Simulation summary

Gd3O10Os2 (P-1) by r²SCAN → states at the Fermi level per eV per atom of its element (Gd 5d) 0.043, states at the Fermi level per eV per atom of its element (Gd 4f) 0.006, states at the Fermi level per eV per atom of its element (Os 5d) 0.70, states at the Fermi level per eV per atom of its element (O 2p) 0.14
Ca2PdSi (R3m) by r2SCAN+rVV10 → states at the Fermi level per eV per atom of its element (Ca 3d) 0.38, states at the Fermi level per eV per atom of its element (Pd 4d) 0.21, states at the Fermi level per eV per atom of its element (Si 3p) 0.72
Pt3Sc2Sn (P-3m1) by r²SCAN → states at the Fermi level per eV per atom of its element (Sc 3d) 0.46, states at the Fermi level per eV per atom of its element (Pt 5d) 0.29, states at the Fermi level per eV per atom of its element (Sn 5s) 0.081, states at the Fermi level per eV per atom of its element (Sn 5p) 0.45
Hf4Bi2SbP (P-3m1) by r²SCAN → states at the Fermi level per eV per atom of its element (Hf 5d) 0.44, states at the Fermi level per eV per atom of its element (Bi 6s) 0.005, states at the Fermi level per eV per atom of its element (Bi 6p) 0.059, states at the Fermi level per eV per atom of its element (Sb 5s) 0.001, states at the Fermi level per eV per atom of its element (Sb 5p) 0.036, states at the Fermi level per eV per atom of its element (P 3p) 0.024
TiZn5 (Immm) by r²SCAN → states at the Fermi level per eV per atom of its element (Ti 3d) 1.79, states at the Fermi level per eV per atom of its element (Zn 3d) 0.012
Au4BaIn4 (P42/nmc) by r²SCAN → states at the Fermi level per eV per atom of its element (Ba 5d) 0.63, states at the Fermi level per eV per atom of its element (Au 5d) 0.085, states at the Fermi level per eV per atom of its element (In 5s) 0.10, states at the Fermi level per eV per atom of its element (In 5p) 0.50
Co6TaTi5 (Cmmm) by r²SCAN → states at the Fermi level per eV per atom of its element (Ti 3d) 0.88, states at the Fermi level per eV per atom of its element (Ta 5d) 1.13, states at the Fermi level per eV per atom of its element (Co 3d) 0.25
Hf2RhV2 (I4/mmm) by r²SCAN → states at the Fermi level per eV per atom of its element (Hf 5d) 0.58, states at the Fermi level per eV per atom of its element (V 3d) 0.90, states at the Fermi level per eV per atom of its element (Rh 4d) 0.42
ZrMn2 (P63/mmc) by r²SCAN → states at the Fermi level per eV per atom of its element (Zr 4d) 0.48, states at the Fermi level per eV per atom of its element (Mn 3d) 0.31
ThZn3Ga (I4mm) by r²SCAN → states at the Fermi level per eV per atom of its element (Th 6d) 0.73, states at the Fermi level per eV per atom of its element (Th 5f) 0.21, states at the Fermi level per eV per atom of its element (Zn 3d) 0.009, states at the Fermi level per eV per atom of its element (Ga 4s) 0.021, states at the Fermi level per eV per atom of its element (Ga 4p) 0.16
Au5Ge2Sb2 (C2/m) by r²SCAN → states at the Fermi level per eV per atom of its element (Au 5d) 0.12, states at the Fermi level per eV per atom of its element (Ge 4s) 0.10, states at the Fermi level per eV per atom of its element (Ge 4p) 0.50, states at the Fermi level per eV per atom of its element (Sb 5s) 0.049, states at the Fermi level per eV per atom of its element (Sb 5p) 0.62
OZr2 (P-31m) by r²SCAN → states at the Fermi level per eV per atom of its element (Zr 4d) 0.44, states at the Fermi level per eV per atom of its element (O 2p) 0.022
Pt2RhSi (Fmmm) by r²SCAN → states at the Fermi level per eV per atom of its element (Pt 5d) 0.69, states at the Fermi level per eV per atom of its element (Rh 4d) 1.37, states at the Fermi level per eV per atom of its element (Si 3p) 0.098
MoNb2TaTi (P21/m) by r²SCAN → states at the Fermi level per eV per atom of its element (Ti 3d) 1.45, states at the Fermi level per eV per atom of its element (Ta 5d) 0.82, states at the Fermi level per eV per atom of its element (Nb 4d) 0.81, states at the Fermi level per eV per atom of its element (Mo 4d) 0.60
Hf2Mg2Zr (I4/mmm) by r²SCAN → states at the Fermi level per eV per atom of its element (Hf 5d) 0.94, states at the Fermi level per eV per atom of its element (Zr 4d) 0.50
Ga3Ir (Imm2) by r²SCAN → states at the Fermi level per eV per atom of its element (Ir 5d) 0.18, states at the Fermi level per eV per atom of its element (Ga 4s) 0.014, states at the Fermi level per eV per atom of its element (Ga 4p) 0.068
1T-PtTe2 by r2SCAN+rVV10 → states at the Fermi level per eV per atom of its element (Pt 5d) 0.35, states at the Fermi level per eV per atom of its element (Te 5s) 0.039, states at the Fermi level per eV per atom of its element (Te 5p) 0.36
Ba2HfS6V (Fm-3m) by r²SCAN → states at the Fermi level per eV per atom of its element (Ba 5d) 0.093, states at the Fermi level per eV per atom of its element (Hf 5d) 0.076, states at the Fermi level per eV per atom of its element (V 3d) 2.77, states at the Fermi level per eV per atom of its element (S 3p) 0.50
Sc5CS4 (I4/m) by r²SCAN → states at the Fermi level per eV per atom of its element (Sc 3d) 0.77, states at the Fermi level per eV per atom of its element (C 2p) 0.057, states at the Fermi level per eV per atom of its element (S 3p) 0.056
Co3P2Tm (Pmmn) by r²SCAN → states at the Fermi level per eV per atom of its element (Tm 5d) 0.46, states at the Fermi level per eV per atom of its element (Co 3d) 0.53, states at the Fermi level per eV per atom of its element (P 3p) 0.17
Au4Ba5Mg4 (I4/m) by r²SCAN → states at the Fermi level per eV per atom of its element (Ba 5d) 1.06, states at the Fermi level per eV per atom of its element (Au 5d) 0.054
nickeline (NiAs) (P63/mmc) by r²SCAN → states at the Fermi level per eV per atom of its element (Ni 3d) 0.47, states at the Fermi level per eV per atom of its element (As 4s) 0.078, states at the Fermi level per eV per atom of its element (As 4p) 0.34
Au2Ba8IrPt (P2/m) by r²SCAN → states at the Fermi level per eV per atom of its element (Ba 5d) 0.45, states at the Fermi level per eV per atom of its element (Ir 5d) 0.12, states at the Fermi level per eV per atom of its element (Pt 5d) 0.049, states at the Fermi level per eV per atom of its element (Au 5d) 0.014
As3Ni2Zr2 (C2/m) by r²SCAN → states at the Fermi level per eV per atom of its element (Zr 4d) 0.46, states at the Fermi level per eV per atom of its element (Ni 3d) 0.63, states at the Fermi level per eV per atom of its element (As 4s) 0.015, states at the Fermi level per eV per atom of its element (As 4p) 0.26
NiO3Pd (Imm2) by r2SCAN+U → states at the Fermi level per eV per atom of its element (Ni 3d) 0.017, states at the Fermi level per eV per atom of its element (Pd 4d) 0.088, states at the Fermi level per eV per atom of its element (O 2p) 0.041
AmBi2BrO4 (P4/mmm) by r²SCAN → states at the Fermi level per eV per atom of its element (Bi 6s) 0.001, states at the Fermi level per eV per atom of its element (Bi 6p) 0.002, states at the Fermi level per eV per atom of its element (Am 6d) 0.001, states at the Fermi level per eV per atom of its element (Am 5f) 0.64, states at the Fermi level per eV per atom of its element (O 2p) 0.014, states at the Fermi level per eV per atom of its element (Br 4p) 0.001
AsPd2Se3 (C2/m) by r²SCAN → states at the Fermi level per eV per atom of its element (Pd 4d) 0.30, states at the Fermi level per eV per atom of its element (As 4s) 0.056, states at the Fermi level per eV per atom of its element (As 4p) 0.46, states at the Fermi level per eV per atom of its element (Se 4p) 0.29
Ca2LaSr3Te6 (C2/m) by r2SCAN+rVV10 → states at the Fermi level per eV per atom of its element (Sr 4d) 0.28, states at the Fermi level per eV per atom of its element (Ca 3d) 0.17, states at the Fermi level per eV per atom of its element (La 5d) 1.16, states at the Fermi level per eV per atom of its element (La 4f) 0.12, states at the Fermi level per eV per atom of its element (Te 5s) 0.001, states at the Fermi level per eV per atom of its element (Te 5p) 0.030
Ag2LaSb4Y (P4mm) by r2SCAN+rVV10 → states at the Fermi level per eV per atom of its element (La 5d) 0.16, states at the Fermi level per eV per atom of its element (La 4f) 0.062, states at the Fermi level per eV per atom of its element (Y 4d) 0.15, states at the Fermi level per eV per atom of its element (Ag 4d) 0.043, states at the Fermi level per eV per atom of its element (Sb 5s) 0.021, states at the Fermi level per eV per atom of its element (Sb 5p) 0.26
InSn2Zr (P4/mmm) by r²SCAN → states at the Fermi level per eV per atom of its element (Zr 4d) 0.97, states at the Fermi level per eV per atom of its element (In 5s) 0.046, states at the Fermi level per eV per atom of its element (In 5p) 0.27, states at the Fermi level per eV per atom of its element (Sn 5s) 0.077, states at the Fermi level per eV per atom of its element (Sn 5p) 0.29
BiCaIn (Pnma) by r2SCAN+rVV10 → states at the Fermi level per eV per atom of its element (Ca 3d) 0.14, states at the Fermi level per eV per atom of its element (In 5s) 0.10, states at the Fermi level per eV per atom of its element (In 5p) 0.24, states at the Fermi level per eV per atom of its element (Bi 6s) 0.031, states at the Fermi level per eV per atom of its element (Bi 6p) 0.16
Au6HfSc (Pmm2) by r²SCAN → states at the Fermi level per eV per atom of its element (Sc 3d) 0.53, states at the Fermi level per eV per atom of its element (Hf 5d) 0.78, states at the Fermi level per eV per atom of its element (Au 5d) 0.063